DFT results

thermal ALD of Ru on Ru(0001) from Ru(C6H6)(tmm), then O3 (doses: 10 Pa for 2 s then 100 Pa for 10 s, with 5 s purges, tmm: trimethylenemethane) was studied in a mean-field microkinetic model on r²SCAN+rVV10//rev-vdW-DF2 (worse than guessing on published processes) (remark: this model missed its lab check; the model has no sink for the precursor's carbon, so any that stays limits growth; no growth of Ru, with solid RuO2 favoured; that may be false, as this functional puts deposition too far uphill), where its net Ru loading per cycle at T = 100 °C equals 0.00 atoms/nm² and its net Ru loading per cycle at T = 200 °C equals 0.00 atoms/nm².
Within a mean-field microkinetic model on r²SCAN+rVV10//rev-vdW-DF2 (worse than guessing on published processes), RuSi growth by thermal ALD on CsCl-type RuSi(110) with Ru/Si termination (RuH₂(PF₃)₄ pulsed first, SiH₂Cl₂ second) (doses: 10 Pa for 2 s then 100 Pa for 10 s, with 5 s purges) (remark: this model missed its lab check; growth from the precursor alone may be false; some by-products' volatility is assumed; no growth of RuSi; that may be false, as this functional puts deposition too far uphill; not yet steady) is found to have a net Ru loading per cycle at T = 100 °C of 0.00 atoms/nm² and a net Si loading per cycle at T = 100 °C of 0.0052 atoms/nm².